First-principles data

[r²SCAN+rVV10 + transition-state theory with a kT/h prefactor] •Si≡C3 defect near the SiO2/4H-SiC(1-100) interface, 0.2 Å into the 4H-SiC from interface 1, total charge 0, reaction: Si• + H2O → Si-OH + H (remark: one path at one site in one model; the products have a lower arrangement; not checked against measurements): log10 k_r (s⁻¹, ZPE-corrected, T = 125 °C) = 5.2, log10 k_r (s⁻¹, ZPE-corrected, T = 400 °C) = 8.6
[r²SCAN+rVV10 + transition-state theory with a kT/h prefactor] SiO2 on Si0.75Ge0.25(110) strained to Si, Si dangling bond (backed by three Si, a centre of the Pb family) near the interface, 0.9 Å into the Si0.75Ge0.25 from interface 1, total charge 0, reaction: Si• + H2S → Si-SH + H (remark: one path at one site in one model; the bonds that change differ from those named; the released atom ends up bonded, not free; the products have a lower arrangement; not checked against measurements): log10 k_r (s⁻¹, ZPE-corrected, T = 125 °C) = 7.8, log10 k_r (s⁻¹, ZPE-corrected, T = 400 °C) = 10.1